CNNb2 (R-3m), uniaxially strained by +1.6% along [0001], zero transverse strain by GGA-PBE → density of states within about 0.2 eV of the Fermi energy 0.316 states/eV per atom, ⟨vF⟩ 7.167 10⁵ m/s, strain energy per atom 4.314 meV atom⁻¹, axial stress under uniaxial loading (tensile positive) 7.559 GPa
Ba2O6RuTi (Pmm2), [010], [100] shear strain component = +1.5% by GGA-PBEsol → density of states within about 0.2 eV of the Fermi energy 0.393 states/eV per atom, spin polarisation in the vicinity of the Fermi level 9.35 %, largest local spin magnetic moment μ_spin 0.195 μB, strain energy per atom 0.987 meV atom⁻¹, shear stress component 1.667 GPa
L12 Ni3Pd (Pm-3m), without spin polarization by r²SCAN (remark: doubtful: the average over energy may be far from the value at the Fermi level itself, and can even change the other way) → density of states within about 0.2 eV of the Fermi energy 2.701 states/eV per atom
nickel monoaluminide (R-3m), uniaxial [1-100] strain of +1.6% by AM05 → density of states within about 0.2 eV of the Fermi energy 0.395 states/eV per atom, ⟨vF⟩ 6.392 10⁵ m/s
GaAlP2N4 (Pmm2), on the lattice of GaAlB2N4 by LDA → density of states within about 0.2 eV of the Fermi energy 0.251 states/eV per atom
Ti2ZrMoSi4 (Pm), -2% uniaxial strain along [001] by GGA-PBE (remark: doubtful: the cell may not be fully relaxed) → density of states within about 0.2 eV of the Fermi energy 0.584 states/eV per atom, axial stress under uniaxial loading (tensile positive) -3.178 GPa
AuTh (Cmcm), (001) plane strained biaxially by +1% by GGA-PBEsol → density of states within about 0.2 eV of the Fermi energy 1.058 states/eV per atom, ⟨vF⟩ 3.392 10⁵ m/s, strain energy per atom 1.666 meV atom⁻¹, mean in-plane stress σ∥ (positive = tensile) 1.086 GPa
PtPdNi2 (R3m) by GGA-PBE → density of states within about 0.2 eV of the Fermi energy 1.516 states/eV per atom, ⟨vF⟩ 2.761 10⁵ m/s, spin polarisation in the vicinity of the Fermi level -65.25 %, largest local spin magnetic moment μ_spin 0.797 μB
C2Ge2HfSi3 (P3m1) by r2SCAN+rVV10 → density of states within about 0.2 eV of the Fermi energy 0.256 states/eV per atom
IrNiSi4 (P4/mmm) by LAK → density of states within about 0.2 eV of the Fermi energy 0.167 states/eV per atom
cubic AlPt3, (001) plane strained biaxially by -0.8% by r2SCAN+rVV10 → density of states within about 0.2 eV of the Fermi energy 0.641 states/eV per atom, ⟨vF⟩ 4.000 10⁵ m/s
HfNbSe4 (P2/m), under 4 GPa pressure by r2SCAN+D3(BJ) → density of states within about 0.2 eV of the Fermi energy 0.384 states/eV per atom
TaGe (I-4m2) by GGA-PBE → density of states within about 0.2 eV of the Fermi energy 0.578 states/eV per atom, ⟨vF⟩ 5.951 10⁵ m/s
tetragonal rutile vanadium(IV) oxide by WC → density of states within about 0.2 eV of the Fermi energy 0.501 states/eV per atom, spin polarisation in the vicinity of the Fermi level 97.56 %, largest local spin magnetic moment μ_spin 1.036 μB
Cu2InSn (P4/mmm), on the lattice of Ag2InSn by GGA-PBEsol (remark: doubtful) → density of states within about 0.2 eV of the Fermi energy 0.385 states/eV per atom
fcc platinum, (001) plane strained biaxially by -1% by rev-vdW-DF2 → density of states within about 0.2 eV of the Fermi energy 1.824 states/eV per atom, ⟨vF⟩ 4.167 10⁵ m/s, strain energy per atom 2.064 meV atom⁻¹, mean in-plane stress σ∥ (positive = tensile) -2.509 GPa
elemental antimony (Fm-3m) by PBEsol+D3 → density of states within about 0.2 eV of the Fermi energy 0.673 states/eV per atom, ⟨vF⟩ 14.39 10⁵ m/s
P2PbRu (R3m), under 4 GPa pressure by PW91 → density of states within about 0.2 eV of the Fermi energy 0.636 states/eV per atom, ⟨vF⟩ 4.669 10⁵ m/s
nickel (Fm-3m) by r2SCAN+rVV10 → density of states within about 0.2 eV of the Fermi energy 1.263 states/eV per atom, ⟨vF⟩ 3.477 10⁵ m/s, spin polarisation in the vicinity of the Fermi level -77.35 %, isotropic shear modulus μ (Hill approximation) 109.6 GPa, Young's modulus E in the Hill approximation 283.0 GPa, elastic modulus C11 317.9 GPa; vs expt.: shear modulus = 75 GPa (fcc), Young's modulus = 206 GPa (293 K), C11 = 245 GPa (fcc)
AuCu2 (I4/mmm), uniaxially strained by +1% along [110], zero transverse strain by GGA-PBEsol → density of states within about 0.2 eV of the Fermi energy 0.302 states/eV per atom, ⟨vF⟩ 10.26 10⁵ m/s, strain energy per atom 0.889 meV atom⁻¹, axial stress under uniaxial loading (tensile positive) 2.465 GPa
BiMg2 (Fm-3m) by PW91 → density of states within about 0.2 eV of the Fermi energy 0.710 states/eV per atom, ⟨vF⟩ 6.856 10⁵ m/s
TaIrS4 (P2/m) by PBE+D3(BJ) → density of states within about 0.2 eV of the Fermi energy 0.247 states/eV per atom
MnP-type nickel monosilicide by GGA-PBE → density of states within about 0.2 eV of the Fermi energy 0.256 states/eV per atom
AsInNi6 (P4/mmm), (100) biaxial strain, ε∥ = +2.4%, ε⊥ = 0 by rSCAN (remark: doubtful) → density of states within about 0.2 eV of the Fermi energy 0.626 states/eV per atom
Au2Sr (P6/mmm) by r²SCAN → density of states within about 0.2 eV of the Fermi energy 0.301 states/eV per atom, ⟨vF⟩ 8.483 10⁵ m/s
MoSe2TaTe2 (P-6m2), (0001) biaxial strain, ε∥ = +3.6%, ε⊥ = 0 by vdW-DF-cx → density of states within about 0.2 eV of the Fermi energy 0.597 states/eV per atom
CsCl-type MgRh by r²SCAN → density of states within about 0.2 eV of the Fermi energy 0.485 states/eV per atom, isotropic shear modulus μ (Hill approximation) 65.87 GPa, Young's modulus E in the Hill approximation 169.0 GPa, elastic modulus C11 196.5 GPa, elastic modulus C12 96.51 GPa, elastic modulus C44 79.23 GPa
CaZn2PSb (P3m1) by r2SCAN+rVV10 → density of states within about 0.2 eV of the Fermi energy 0.021 states/eV per atom
anti-CdI2-type Ti2O (P-3m1), -4.5% biaxial strain in the (0001) plane by GFN1-xTB (tight binding) → density of states within about 0.2 eV of the Fermi energy 2.074 states/eV per atom, ⟨vF⟩ 0.749 10⁵ m/s, strain energy per atom 49.28 meV atom⁻¹, mean in-plane stress σ∥ (positive = tensile) -14.70 GPa
α-tungsten silicide, (001) plane strained biaxially by -2.4% by PW91 → density of states within about 0.2 eV of the Fermi energy 0.105 states/eV per atom, strain energy per atom 26.34 meV atom⁻¹, mean in-plane stress σ∥ (positive = tensile) -13.05 GPa
InMn2O6Sc (P-3m1), without spin polarization by GGA-PBE → density of states within about 0.2 eV of the Fermi energy 0.664 states/eV per atom
N4TiV2W (Pmm2), (001) plane strained biaxially by +1.6% by WC (remark: doubtful) → density of states within about 0.2 eV of the Fermi energy 0.137 states/eV per atom